First-principles data

Calculations on the gas-phase reaction Se(SH)2 → Se(SH) + SH with r2SCAN-D4//PBE0-D3(BJ) (remark: not checked against measurements) yield a DH_298 (bond dissociation enthalpy) of 211.2 kJ mol⁻¹.

With ωB97M(2)//PBE0-D3(BJ), we obtain for the gas-phase reaction Si(vinyl)(NMe2)3 → Si(NMe2)3 + vinyl (remark: not checked against measurements) a DH_298 (bond dissociation enthalpy) of 429.7 kJ mol⁻¹.

With ωB97M-V//PBE0-D3(BJ), we obtain for the gas-phase reaction SbHCl2 → SbCl2 + H a DH_298 (bond dissociation enthalpy) of 255.2 kJ mol⁻¹, a reaction Gibbs free energy at 298 K and 1 bar of 222 kJ mol⁻¹, a reaction Gibbs free energy at 500 K and 1 bar of 199 kJ mol⁻¹ and a reaction Gibbs free energy at 700 K and 1 bar of 176 kJ mol⁻¹.

With PBE0-D3(BJ), we obtain for the gas-phase reaction BH2Et → BH2 + Et (remark: not checked against measurements) a DH_298 (bond dissociation enthalpy) of 417.3 kJ mol⁻¹ and an entropy of reaction at 298 K and 1 bar of 168 J/(mol K).

Calculations on the gas-phase reaction TiH(OMe)3 → TiH(OMe)2 + OMe with PBE0-D3(BJ) (remark: not checked against measurements) yield a DH_298 (bond dissociation enthalpy) of 403.9 kJ mol⁻¹ and an entropy of reaction at 298 K and 1 bar of 174 J/(mol K).

Calculations on the gas-phase reaction GaCl2(OSiMe3) → GaCl2 + OSiMe3 with PBE0-D3(BJ) (remark: not checked against measurements) yield a DH_298 (bond dissociation enthalpy) of 412.8 kJ mol⁻¹ and an entropy of reaction at 298 K and 1 bar of 186 J/(mol K).

With ωB97M(2)//PBE0-D3(BJ), we obtain for the gas-phase reaction Mo(C6H6)(CO)3 → Mo(C6H6)(CO)2 + CO (remark: this method missed its lab check) a DH_298 (bond dissociation enthalpy) of 215.7 kJ mol⁻¹.

Calculations on the gas-phase reaction MoCp(CO)2(NO) → Mo(CO)2(NO) + Cp with ωB97M(2)//PBE0-D3(BJ) (remark: not checked against measurements; far from the other functionals) yield a DH_298 (bond dissociation enthalpy) of 539.2 kJ mol⁻¹.

With CCSD(T)//PBE0-D3(BJ), we obtain for the gas-phase reaction NbCl4(NEt2) → NbCl4 + NEt2 (remark: not checked against measurements) a DH_298 (bond dissociation enthalpy) of 261.0 kJ mol⁻¹.

Calculations on the gas-phase reaction Pt(C5Me5)Me3 → Pt(C5Me5)Me2 + Me with ωB97M-V//PBE0-D3(BJ) (remark: not checked against measurements) yield a DH_298 (bond dissociation enthalpy) of 216.6 kJ mol⁻¹, a reaction Gibbs free energy at 298 K and 1 bar of 165 kJ mol⁻¹, a reaction Gibbs free energy at 500 K and 1 bar of 130 kJ mol⁻¹ and a reaction Gibbs free energy at 700 K and 1 bar of 96 kJ mol⁻¹.

With PBE0-D3(BJ), we obtain for the gas-phase reaction Ti(OMe)3(SMe) → Ti(OMe)3 + SMe (remark: not checked against measurements) a DH_298 (bond dissociation enthalpy) of 274.9 kJ mol⁻¹ and an entropy of reaction at 298 K and 1 bar of 193 J/(mol K).

With CCSD(T)//PBE0-D3(BJ), we obtain for the gas-phase reaction NbF4I → NbF4 + I (remark: not checked against measurements) a DH_298 (bond dissociation enthalpy) of 205.2 kJ mol⁻¹.

Calculations on the gas-phase reaction Mo(iBu)F5 → MoF5 + iBu with ωB97M(2)//PBE0-D3(BJ) yield a DH_298 (bond dissociation enthalpy) of 117.4 kJ mol⁻¹.

Calculations on the gas-phase reaction AlI → Al + I with PBE0-D3(BJ) (remark: not checked against measurements) yield a DH_298 (bond dissociation enthalpy) of 353.6 kJ mol⁻¹ and an entropy of reaction at 298 K and 1 bar of 97 J/(mol K).

Calculations on the gas-phase reaction SiCl4(NHMe2) → SiCl4 + HNMe2 with ωB97M-V//PBE0-D3(BJ) (remark: not checked against measurements) yield a DH_298 (bond dissociation enthalpy) of 19.8 kJ mol⁻¹, a reaction Gibbs free energy at 298 K and 1 bar of -29 kJ mol⁻¹, a reaction Gibbs free energy at 500 K and 1 bar of -64 kJ mol⁻¹ and a reaction Gibbs free energy at 700 K and 1 bar of -98 kJ mol⁻¹.

Calculations on the gas-phase reaction NH2Br → NH2 + Br with ωB97M-V//PBE0-D3(BJ) in PySCF (remark: not checked against measurements) yield a DH_298 (bond dissociation enthalpy) of 211.3 kJ mol⁻¹.

With r2SCAN-D4//PBE0-D3(BJ), we obtain for the gas-phase reaction Sb(NHMe)3 → Sb(NHMe)2 + NHMe (remark: not checked against measurements) a DH_298 (bond dissociation enthalpy) of 236.0 kJ mol⁻¹.

With r2SCAN-D4//PBE0-D3(BJ), we obtain for the gas-phase reaction MgCpF → MgCp + F (remark: not checked against measurements) a DH_298 (bond dissociation enthalpy) of 579.6 kJ mol⁻¹.

Calculations on the gas-phase reaction Se(CF3)Cl → SeCl + CF3 with PBE0-D3(BJ) yield a DH_298 (bond dissociation enthalpy) of 234.9 kJ mol⁻¹ and an entropy of reaction at 298 K and 1 bar of 161 J/(mol K).

With ωB97M-V//PBE0-D3(BJ), we obtain for the gas-phase reaction GaCl2(dmae) → GaCl2 + dmae (dmae: 2-dimethylaminoethoxo) (remark: not checked against measurements; unsure, as CCSD(T) disagrees) a DH_298 (bond dissociation enthalpy) of 464.3 kJ mol⁻¹, a reaction Gibbs free energy at 298 K and 1 bar of 401 kJ mol⁻¹, a reaction Gibbs free energy at 500 K and 1 bar of 358 kJ mol⁻¹ and a reaction Gibbs free energy at 700 K and 1 bar of 315 kJ mol⁻¹.

Calculations on the gas-phase reaction SiH3Cl → SiH3 + Cl with CCSD(T)//PBE0-D3(BJ) yield a DH_298 (bond dissociation enthalpy) of 447.8 kJ mol⁻¹.

Calculations on the gas-phase reaction TeMe(SH) → TeMe + SH with r2SCAN-D4//PBE0-D3(BJ) (remark: not checked against measurements; spin-orbit coupling is treated only roughly) yield a DH_298 (bond dissociation enthalpy) of 216.4 kJ mol⁻¹.

Calculations on the gas-phase reaction ZrH(OMe)3 → ZrH(OMe)2 + OMe with PBE0-D3(BJ) (remark: not checked against measurements) yield a DH_298 (bond dissociation enthalpy) of 476.8 kJ mol⁻¹ and an entropy of reaction at 298 K and 1 bar of 175 J/(mol K).

With ωB97M-V//PBE0-D3(BJ), we obtain for the gas-phase reaction Si(NHMe)4 → Si(NHMe)3 + NHMe (remark: not checked against measurements) a DH_298 (bond dissociation enthalpy) of 451.7 kJ mol⁻¹, a reaction Gibbs free energy at 298 K and 1 bar of 389 kJ mol⁻¹, a reaction Gibbs free energy at 500 K and 1 bar of 346 kJ mol⁻¹ and a reaction Gibbs free energy at 700 K and 1 bar of 305 kJ mol⁻¹.